Calculated properties

According to r²SCAN+rVV10, Rb3Y3SnS8 in No. 166 has a mean Bader charge (Rb) of 0.82 e, a mean Bader charge (Y) of 2.04 e, a mean Bader charge (Sn) of 1.69 e and a mean Bader charge (S) of -1.28 e.
According to r²SCAN, Sc4Co2Au in No. 166 has a mean Bader charge (Sc) of 1.41 e, a mean Bader charge (Co) of -1.85 e and a mean Bader charge (Au) of -1.94 e.